First-principles data

crystal, space group, functional, result, lab value
Ni2Mn3Sb(PO4)6, P1, r2SCAN+U shifted to the HSE06 gap, refractive index at long wavelengths 1.77; electronic permittivity 3.13; refractive index at 589 nm 1.82; birefringence at long wavelengths 0.058; birefringence at 589 nm 0.066; onset of direct absorption at 1 per μm 2.84 eV, -
rhombohedral CH3O3PPb, "R-3, No. 148", r2SCAN+rVV10 shifted to the HSE06 gap, refractive index at long wavelengths 1.70; electronic permittivity 2.90; refractive index at 589 nm 1.73; birefringence at long wavelengths 0.026; birefringence at 589 nm 0.028; Abbe number 37, -
monoclinic AlLiSeS, "Cc, No. 9", r2SCAN shifted to the HSE06 gap, refractive index at long wavelengths 2.10; electronic permittivity 4.41; refractive index at 589 nm 2.17; birefringence at long wavelengths 0.034; birefringence at 589 nm 0.041; Abbe number 23, -
cubic Mn15O20Br6, "Fm-3m, No. 225", r2SCAN+U shifted to the HSE06 gap, refractive index at long wavelengths 2.43; electronic permittivity 5.91; refractive index at 589 nm 2.68; onset of direct absorption at 1 per μm 1.66 eV; theoretical onset above band gap 0.26 eV; onset of direct absorption at 10 per μm 2.03 eV, -
PbBi6O4(PO4)4, P-1, r2SCAN shifted to the HSE06 gap, refractive index at long wavelengths 2.05; electronic permittivity 4.20; refractive index at 589 nm 2.10; birefringence at long wavelengths 0.047; birefringence at 589 nm 0.053; Abbe number 31, -
α-Gd2Si2O7, -, r2SCAN shifted to the HSE06 gap, refractive index at long wavelengths 1.77; electronic permittivity 3.12; refractive index at 589 nm 1.78; birefringence at long wavelengths 0.027; birefringence at 589 nm 0.027; Abbe number 71, -
monoclinic Rb2Zn3P4O14, "P21, No. 4", r2SCAN shifted to the HSE06 gap, refractive index at long wavelengths 1.56; electronic permittivity 2.42; refractive index at 589 nm 1.57; birefringence at long wavelengths 0.007; birefringence at 589 nm 0.007; Abbe number 76, -
orthorhombic C4H6BF4LiO2, "P212121, No. 19", r2SCAN+rVV10 shifted to the HSE06 gap, refractive index at long wavelengths 1.46; electronic permittivity 2.12; refractive index at 589 nm 1.47; birefringence at long wavelengths 0.079; birefringence at 589 nm 0.083; Abbe number 81, -
AgCu2TeO6, C2/c, r2SCAN shifted to the HSE06 gap, refractive index at long wavelengths 2.55; electronic permittivity 6.52; refractive index at 589 nm 3.58; birefringence at long wavelengths 0.295; birefringence at 589 nm 3.271; onset of direct absorption at 1 per μm 1.79 eV, -
monoclinic CuNbP2O8, "P21/m, No. 11", r2SCAN shifted to the HSE06 gap, refractive index at long wavelengths 2.38; electronic permittivity 5.68; refractive index at 589 nm 1.78; birefringence at long wavelengths 0.579; birefringence at 589 nm 0.204; onset of direct absorption at 1 per μm 1.30 eV, -
trigonal VNbTaO6, "P-31c, No. 163", r2SCAN+U shifted to the HSE06 gap, refractive index at long wavelengths 2.75; electronic permittivity 7.58; refractive index at 589 nm 2.68; birefringence at long wavelengths 0.171; birefringence at 589 nm 0.430; onset of direct absorption at 1 per μm 1.56 eV, -
amarantite Fe2O(SO4)2·7H2O, -, r2SCAN+U+rVV10 shifted to the HSE06 gap, refractive index at long wavelengths 1.61; electronic permittivity 2.60; refractive index at 589 nm 1.64; birefringence at long wavelengths 0.072; birefringence at 589 nm 0.085; Abbe number 28, "refractive index 1.598 (amarantite, at 589 nm, middle principal value)"
BaCu2Ge3O9·H2O, Cmcm, r2SCAN shifted to the HSE06 gap, refractive index at long wavelengths 1.81; electronic permittivity 3.29; refractive index at 589 nm 1.84; birefringence at long wavelengths 0.048; birefringence at 589 nm 0.058; Abbe number 33, -
tetragonal VMnMg30O32, "P4/mmm, No. 123", r2SCAN+U shifted to the HSE06 gap, refractive index at long wavelengths 1.73; electronic permittivity 2.98; refractive index at 589 nm 1.74; birefringence at long wavelengths 0.012; birefringence at 589 nm 0.016; Abbe number 54, -
proustite (Ag3AsS3), -, r2SCAN shifted to the HSE06 gap, refractive index at long wavelengths 2.69; electronic permittivity 7.25; refractive index at 589 nm 2.96; birefringence at long wavelengths 0.186; birefringence at 589 nm 0.255; onset of direct absorption at 1 per μm 2.57 eV, "refractive index 2.7, electronic permittivity 6.3 (proustite, along c, 295 K), size of the birefringence 0.22 (proustite, single crystal)"
orthorhombic Mo3Mg4O12, "Pnma, No. 62", r2SCAN+U shifted to the HSE06 gap, refractive index at long wavelengths 2.06; electronic permittivity 4.23; refractive index at 589 nm 2.11; birefringence at long wavelengths 0.013; birefringence at 589 nm 0.118; onset of direct absorption at 1 per μm 1.73 eV, -
monoclinic HgPb2O2IBr, "Cm, No. 8", r2SCAN+rVV10 shifted to the HSE06 gap, refractive index at long wavelengths 2.40; electronic permittivity 5.74; refractive index at 589 nm 2.53; birefringence at long wavelengths 0.156; birefringence at 589 nm 0.191; Abbe number 13, -
Ba6Bi2Al12O27, R3, r2SCAN shifted to the HSE06 gap + spin-orbit coupling, refractive index at long wavelengths 1.77; electronic permittivity 3.12; refractive index at 589 nm 1.80; birefringence at long wavelengths 0.012; birefringence at 589 nm 0.011; Abbe number 34, -
monoclinic AlGa2BiO6, "C2/c, No. 15", r2SCAN shifted to the HSE06 gap, refractive index at long wavelengths 1.93; electronic permittivity 3.71; refractive index at 589 nm 1.97; birefringence at long wavelengths 0.079; birefringence at 589 nm 0.084; Abbe number 28, -
trigonal NbNaRbCl6, "P-31c, No. 163", r2SCAN+rVV10 shifted to the HSE06 gap, refractive index at long wavelengths 1.73; electronic permittivity 2.98; refractive index at 589 nm 1.69; birefringence at long wavelengths 0.033; birefringence at 589 nm 0.084; onset of direct absorption at 1 per μm 1.73 eV, -
rhombohedral WSrF6, "R-3, No. 148", r2SCAN+U shifted to the HSE06 gap, refractive index at long wavelengths 1.49; electronic permittivity 2.22; refractive index at 589 nm 1.51; birefringence at long wavelengths 0.013; birefringence at 589 nm 0.025; onset of direct absorption at 1 per μm 6.15 eV, -
orthorhombic PuCdCsS3, "Cmcm, No. 63", r2SCAN+rVV10 shifted to the HSE06 gap, refractive index at long wavelengths 2.11; electronic permittivity 4.43; refractive index at 589 nm 2.19; birefringence at long wavelengths 0.150; birefringence at 589 nm 0.198; onset of direct absorption at 1 per μm 2.92 eV, -
monoclinic AlCl4, "C2/m, No. 12", r2SCAN+rVV10 shifted to the HSE06 gap, refractive index at long wavelengths 1.66; electronic permittivity 2.76; refractive index at 589 nm 1.68; birefringence at long wavelengths 0.104; birefringence at 589 nm 0.110; Abbe number 53, -
Na6Mn2V4O15, P2/c, r2SCAN+U shifted to the HSE06 gap, refractive index at long wavelengths 1.95; electronic permittivity 3.81; refractive index at 589 nm 2.02; birefringence at long wavelengths 0.076; birefringence at 589 nm 0.094; Abbe number 17, -
triclinic C9H6N2OS2, "P-1, No. 2", r2SCAN+rVV10 shifted to the HSE06 gap, refractive index at long wavelengths 2.09; electronic permittivity 4.39; refractive index at 589 nm 2.38; birefringence at long wavelengths 0.917; birefringence at 589 nm 1.452; onset of direct absorption at 1 per μm 2.63 eV, -
tetragonal Zn2RaAs2, "I4/mmm, No. 139", r2SCAN shifted to the HSE06 gap, refractive index at long wavelengths 3.31; electronic permittivity 11.0; refractive index at 589 nm 3.80; birefringence at long wavelengths 0.093; birefringence at 589 nm 0.140; onset of direct absorption at 1 per μm 1.02 eV, -
Ca3Y2UAs6, C2/m, r2SCAN+rVV10 shifted to the HSE06 gap, refractive index at long wavelengths 3.45; electronic permittivity 11.9; refractive index at 589 nm 4.86; birefringence at long wavelengths 0.221; birefringence at 589 nm 0.585; onset of direct absorption at 1 per μm 1.36 eV, -
rhombohedral Np3KCs2O12, "R-3m, No. 166", r2SCAN shifted to the HSE06 gap, refractive index at long wavelengths 2.05; electronic permittivity 4.22; refractive index at 589 nm 2.17; birefringence at long wavelengths 0.129; birefringence at 589 nm 0.233; Abbe number 10, -
orthorhombic ScNa2Cl5, "Cmcm, No. 63", r2SCAN+rVV10 shifted to the HSE06 gap, refractive index at long wavelengths 1.64; electronic permittivity 2.70; refractive index at 589 nm 1.67; birefringence at long wavelengths 0.047; birefringence at 589 nm 0.052; Abbe number 32, -
rhombohedral SnScCo2O6, "R3, No. 146", r2SCAN+U shifted to the HSE06 gap, refractive index at long wavelengths 2.14; electronic permittivity 4.59; refractive index at 589 nm 2.22; birefringence at long wavelengths 0.036; birefringence at 589 nm 0.036; Abbe number 20, -
triclinic V2ZnTe2O10, "P-1, No. 2", r2SCAN shifted to the HSE06 gap, refractive index at long wavelengths 2.36; electronic permittivity 5.57; refractive index at 589 nm 2.50; birefringence at long wavelengths 0.243; birefringence at 589 nm 0.316; Abbe number 12, -
CsAgFe2I8, P-3, r2SCAN+U+rVV10 shifted to the HSE06 gap, refractive index at long wavelengths 2.29; electronic permittivity 5.22; refractive index at 589 nm 3.10; birefringence at long wavelengths 0.032; birefringence at 589 nm 0.378; onset of direct absorption at 1 per μm 1.99 eV, -